formula & space group & system & theory & remark & result \\
\hline
cubic iridium & Fm$\bar{3}$m & B step edge (close-packed, triangular microfacet) on the (111) face, unreconstructed, monatomic step, from vicinal (553), terrace width 10.2 Å & GGA-PBEsol & such dipoles came out smaller than the few measured ones & step dipole moment per period (positive if it lowers the work function) 0.184 D \\
gas-phase dissociation Hf(MeCp)(NMe2)3⁺ → Hf(MeCp)(NMe2)2 + NMe2⁺ & - & - & ωB97M-V//ωB97X-D3(BJ) & not checked against measurements; a ground state's spin is unsure; the ion is taken intact, though it has a lower isomer & dissociation energy at 0 K 6.03 eV \\
trigonal niobium subnitride & P$\bar{3}$1m & W$_{\mathrm{i}}$ defect & PBEsol on r²SCAN geometries & not checked against measurements; a lower, disordered structure isn't counted; it pushes an atom of N off its site & solution energy (against bulk W) 7.69 eV \\
rutile TiO$_2$ with 2 Al_Ti and 1 V_O per 16-f.u. cell & - & pseudomorphic (110) film on IrO$_2$, lowest-energy arrangement identified, monoclinic Cm & r²SCAN+rVV10 & not checked against measurements; the rutile cell can't hold a distortion that may lower it; for one orientation of the dopants & strain energy relative to the stress-free cell 149.4 meV per formula unit; mean in-plane stress (positive if tensile) 9.3 GPa; strain imposed on the film's plane through the basal lattice constant (positive if tensile) -2.07 %; strain imposed on the film's plane through lattice constant c (positive if tensile) 7.48 % \\
3C-carborundum & - & Cr$_{\mathrm{Si}}$ defect & HSE06 & this method missed its lab check & highest stable charge 1 e; lowest stable charge 0.00 e \\
the aqueous equilibrium [ZrF4(H2O)4] + F⁻ ⇌ [ZrF5(H2O)]⁻ + 3 H2O & - & - & ωB97M-V/SMD//B3LYP-D4 with 12 explicit outer waters & this method missed its lab check; the method's mean absolute error on like measurements is 1.8 log units & log10 of the binding constant at 25 °C 3.0; standard Gibbs energy of reaction at 25 °C -17.2 kJ/mol \\
amorphous HfO2 with 6.7 OH per nm² & - & reaction O-H* + HfCp(NMe2)3 → O-Hf(C5H5)(NMe2)2* + HNMe2 (HfCp(NMe2)3 = (cyclopentadienyl)tris(dimethylamido)hafnium) at a full inhibitor layer of HCOOH (bound by HCOOH + OH* → CHO2* + H2O; 6.7 per nm²), less one molecule per cell,, 1.19 nm² cell, gas at 10 Pa & transition-state theory on rev-vdW-DF2//r²SCAN+rVV10 & not checked against measurements; a lower path may exist; a surface atom is drawn up, over an unknown barrier; from a constrained structure, not a true saddle; one patch of a glass that a learned potential made; other bonds change too; the top may be a constrained point on the way into the layer; with estimated vibrations & log10 of the net rate per site in s⁻¹, ignoring competing reactions (150 °C) -22.9; log10 of the net rate per site in s⁻¹, ignoring competing reactions (250 °C) -19.9; log10 of the net rate per site in s⁻¹, ignoring competing reactions (350 °C) -17.8 \\
gas-phase dissociative electron attachment e⁻ + SnH3(OMe) → SnH2(OMe) + H⁻ & - & - & B2GP-PLYP-D3(BJ)//ωB97X-D3(BJ) & not checked against measurements & thermochemical threshold energy at 0 K 2.55 eV \\
clean Cu(111) single-crystal surface & - & ordered monolayer of the phosphonic acid C10H6F17O3P (R-PO(OH)2 → RPO3* + H2, R = 1H,1H,2H,2H-perfluorodecyl), packing density 3.64 molecules/nm², 2 per supercell & BEEF-vdW on rev-vdW-DF2 geometries & this kind of calculation missed its lab check; such changes were mostly too negative & change in work function on coating 1.50 eV \\
defect pyrochlore PbZrO$_3$ & - & stress-free, space group Ima2 & r²SCAN+rVV10 & not checked against measurements; the defect-pyrochlore cell's phonons weren't tested & mean bond length of Pb 2.291 Å; effective coordination number of Pb 3; mean bond length of Zr 2.095 Å; effective coordination number of Zr 5.8 \\
hexagonal gallium mononitride & - & P$_{\mathrm{N}}$–H$_{\mathrm{i}}$, charge -1, Cs symmetry, local vibrational mode: the 2nd highest of 3 & PBEsol at r²SCAN's lattice & - & harmonic wavenumber 1312 cm-1 \\
the gas-phase reaction Al(OtBu)3 + H2S → Al(OtBu)2(SH) + tBuOH & - & - & PBE0-D3(BJ) & not checked against measurements & reaction enthalpy at 298 K 20.2 kJ/mol; reaction entropy at 298 K and 1 bar 42 J/(mol K) \\
rutile germanium(IV) oxide & - & F$_{\mathrm{i}}$ defect, chemical potentials referenced to the elemental phases & rev-vdW-DF2 with HSE06 band edges & a lower state may be missing; not checked against measurements & formation energy with Fermi level in mid gap 2.73 eV; most stable charge with Fermi level in mid gap 1 e \\
low-density amorphous InGaZnO$_4$ (4.75 g/cm³) & - & Ga atom (bonded to 5 O at 1.87 to 2.04 Å), sample 1, generated by quenching, no defect introduced & LAK on r²SCAN geometries & such values missed their lab check; a learned potential made the glass & quadrupole coupling C_Q of ⁷¹Ga 6.4 MHz \\
Br-substituted IrAl(110) (one Al replaced in the terminating Al/Ir plane) & - & Br displaced from the lattice site after relaxation & rev-vdW-DF2 & this method missed its lab check on pure metals & substitution energy (Br taken from gaseous HBr minus ½ H2, Al returned to solid Al) 1.56 eV; segregation energy (from the like site 4.4 Å deep, negative if this site is favored) -5.35 eV \\
XeF$_2$ on unpassivated RuAl(110) & - & coverage 1.00 per nm², reacted: split into Xe (on Ru), F (on Al) and F (on Al and Ru), 2 Xe-F bonds opened & r²SCAN+rVV10 & - & shortest bond from adsorbate Xe to surface Ru 2.93 Å; shortest bond from adsorbate F to surface Ru 2.42 Å; shortest bond from adsorbate F to surface Al 1.76 Å \\
one Mn atom on defect-free freestanding single-layer 1T-ZrS$_2$ & - & landing site, 48 atoms in the sheet supercell & HSE06+rVV10 on r²SCAN+rVV10 geometries & - & highest filled level relative to the vacuum (on the atom's side) -5.31 eV; lowest empty level relative to the vacuum (on the atom's side) -4.78 eV \\
Ga–O bond scission in Ga(OH)$_2$(H$_2$O)–OIn(OH)$_2$(H$_2$O) (cluster model of In-, Ga-, Zn- or Sn-based oxides like IGZO or ITO) by HCl in water & - & route starting with metal binding of the new group, in 1 M pre-associated etchant with 3 extra explicit solvent waters & B3LYP-D4/C-PCM & this method missed its lab check; rough, as its top isn't a saddle; the metal has fewer neighbors than in many solids, so may react far more easily than its film; the metal may hold too few waters; ωB97M-V's barriers on metals are below measured ones; forms with a further bridge, which can be much lower, were left out & Gibbs energy rise at 25 °C (between the two points that set ωB97M-V's barrier) 19.5 kJ/mol \\
the reaction SiF(CH3)2* → SiFCH3* + CH3* on Ru(0001) & - & - & harmonic transition-state theory on optB88-vdW//rev-vdW-DF2 & the same calculation in rev-vdW-DF2 missed its lab check on barriers & log10 of the forward rate constant in s⁻¹ (200 °C) 10.1; log10 of the forward rate constant in s⁻¹ (300 °C) 10.5; log10 of the forward rate constant in s⁻¹ (400 °C) 10.9; log10 of the backward rate constant in s⁻¹ (300 °C, per site at unit coverages) 6.8 \\
Cl-for-O substitution in amorphous In-Zn oxide with 1 In to every 3 Zn & - & site: O, original neighbors: Zn 1.95 Å, Zn 1.98 Å, Zn 2.01 Å, In 2.22 Å, Fermi level: CBM, reference states: ½Cl$_2$ and ½O$_2$ & HSE06 & a learned potential made the glass; not checked against measurements; one site in one model & formation energy (charge +1) 1.91 eV; formation energy (charge -1) 4.94 eV \\
amorphous Ga-Zn oxide (Ga:Zn = 1:5) & - & O atom (neighbours Ga at 1.84 Å (which has 3 O), Zn at 1.89 Å (4 O), Zn at 2.01 Å (4 O), Zn at 2.41 Å (4 O); 2.44 Å from the defect) at an O vacancy (charge +1; the missing O was bonded to 1 Ga and 3 Zn; nearest metals Ga at 1.7 Å, Zn at 1.9 Å, Zn at 2.2 Å, Zn at 2.7 Å and Zn at 3.3 Å) & LAK on r²SCAN geometries & not checked against measurements; a learned potential made the glass; the structure isn't a minimum in HSE06; this form is never the stable one in HSE06 & isotropic ¹⁷O hyperfine coupling -27.8 MHz; principal ¹⁷O hyperfine value (smallest in size) -15.7 MHz; principal ¹⁷O hyperfine value (middle in size) -15.9 MHz; principal ¹⁷O hyperfine value (largest in size) -51.8 MHz \\
H-covered Si(001)-2×1, with one P atom just under the site & - & reaction SiH4(g) + H* → SiH3* + H2(g) (exchange with a surface group; the molecule's Si atom gives one of its own H atoms to the leaving group, and takes the surface's) at a surface Si atom, 2.36 nm² cell & r²SCAN+rVV10 & not checked against measurements & adsorption energy before reaction (negative if bound) -0.19 eV; reaction energy (from the separated reactants to the separated products) -0.15 eV; reaction energy (from the separated reactants to the adsorbed products, before desorption) -0.17 eV; desorption energy of the gaseous product 0.02 eV \\
gas-phase elimination of an atomic iodine anion from BHI⁻ to leave BH & - & - & ωB97M-V//ωB97X-D3(BJ) & not checked against measurements & dissociation energy at 0 K 0.97 eV \\
SiH$_4$ adsorbed on bare wurtzite-phase ZnO(10$\bar{1}$0) & - & molecularly adsorbed at 0.75 per nm² & rev-vdW-DF2//r²SCAN+rVV10 & not checked against measurements; at best metastable, as a reacted form is lower in r2SCAN+rVV10 & adsorption energy (negative if bound) -0.44 eV \\